AlB6N7 (#5)
functional: HISS
computed max. energy gap near E_F: 6.124 eV
computed ε(lowest unoccupied) − ε(highest occupied): 6.124 eV

ruthenium monoboride (#71), (010) surface, 7.4 Å thick film
functional: HSE
computed E_gap: 0.0 eV

ordered Hg0.4Zn0.6Te (#160), (11-20) surface, 6.6 Å thick film
functional: r²SCAN
surface energy σ: 0.2 J/m^2

ordered InP0.625As0.375 (#156), neutral In vacancy defect (site 6 of 8), 48-atom supercell, elemental reference states
functional: vdW-DF-cx
remark: doubtful: it includes the strain energy of another functional's geometry
ΔE_f: 3.6 eV

Zn11CoMg (#2), neutral Zn vacancy defect (next to 1 Co, 2 Mg and 9 Zn), periodic cell with 26 atoms
functional: HISS
DOS within ~0.4 eV of E_F: 0.234 states/eV per atom

AuCaAs (#187), (11-20) surface, 19.5 Å thick film
functional: BEEF-vdW
computed E_gap: 0.0 eV

Al2Y6O (#225)
functional: LDA
DOS within ~0.4 eV of E_F: 0.877 states/eV per atom

Ga5Mn2Hf (#12), Zr-for-Hf substitution, substitution level 1/4
functional: r²SCAN
lattice constant a: 5.570 Å
lattice constant b: 5.569 Å
lattice constant c: 8.351 Å
average bond length at the dopant site (12 nearest neighbors): 2.884 Å
change in average atomic volume: 0.310 %